crystal	space group	method	remark	result
tetragonal manganese gallium nitride (Mn3GaN)	P4/mmm	DFT-PBEsol	not the ground state; doubtful: the cells may be in different spin or electronic states, so their differences needn't come from the stated change	crystal density 7.902 g/cm^3; average nearest-neighbor distance 2.023 angstrom; length of lattice vector a 3.741 angstrom; lattice parameter c 3.732 angstrom; ⟨d⟩ from the Ga site to its 12 NNs 2.643 angstrom
tetragonal CuAu2AsSe4	I-42m	DFT (r2SCAN)	-	crystal density 7.287 g/cm^3; average nearest-neighbor distance 2.455 angstrom; length of lattice vector a 5.658 angstrom; lattice parameter c 12.08 angstrom; Cu–neighbour distance averaged over the 4 closest atoms 2.403 angstrom; Au–neighbour distance averaged over the 4 closest atoms 2.570 angstrom
hexagonal zirconium vanadium nitride ZrVN2	P-6	DFT (r2SCAN)	-	crystal density 6.345 g/cm^3; average nearest-neighbor distance 2.040 angstrom; length of lattice vector a 5.180 angstrom; lattice parameter c 5.751 angstrom; d_avg (V site to first-shell neighbours) 2.054 angstrom
monoclinic Li2GeI4	C2/m	DFT (r2SCAN)	-	crystal density 4.395 g/cm^3; average nearest-neighbor distance 2.901 angstrom; length of lattice vector a 15.39 angstrom; lattice parameter b 4.357 angstrom; lattice parameter c 7.412 angstrom; lattice parameter β (conventional cell) 115.4 deg
Al4BAs3Sb2	Cm	DFT (r2SCAN)	-	crystal density 4.209 g/cm^3; average nearest-neighbor distance 2.361 angstrom; length of lattice vector a 13.39 angstrom; lattice parameter b 4.012 angstrom; lattice parameter c 9.873 angstrom; lattice parameter β (conventional cell) 119.1 deg
tetragonal intermetallic RuCu8	I4/mmm	DFT (r2SCAN)	-	crystal density 9.561 g/cm^3; average nearest-neighbor distance 2.521 angstrom; length of lattice vector a 7.651 angstrom; lattice parameter c 3.616 angstrom; ⟨d⟩ from the Ru site to its 12 NNs 2.572 angstrom
orthorhombic barium strontium tin selenide BaSrSn2Se6	Amm2	DFT-PBEsol	-	crystal density 5.973 g/cm^3; average nearest-neighbor distance 2.848 angstrom; length of lattice vector a 10.76 angstrom; lattice parameter b 4.122 angstrom; lattice parameter c 11.74 angstrom; ⟨d⟩ from the Se site to its 2 NNs 2.775 angstrom
rhombohedral Ge7STe6	R-3m	DFT (r2SCAN)	-	crystal density 6.065 g/cm^3; average nearest-neighbor distance 2.933 angstrom; length of lattice vector a 4.171 angstrom; lattice parameter c 71.22 angstrom; ⟨d⟩ from the Ge site to its 6 NNs 2.947 angstrom